| Formula | Space group | System | Functional | Remark | Residual resistivity in the dilute limit (averaged over directions) [μΩ cm per at.%] | Residual resistivity in the dilute limit (along a) [μΩ cm per at.%] | Residual resistivity in the dilute limit (along b) [μΩ cm per at.%] | Residual resistivity in the dilute limit (along c) [μΩ cm per at.%] |
|---|---|---|---|---|---|---|---|---|
| Ni2Si | Pnma | boron replacing silicon | r2SCAN + defect scattering theory | not checked against measurements | 5.57 | 5.04 | 5.95 | 5.71 |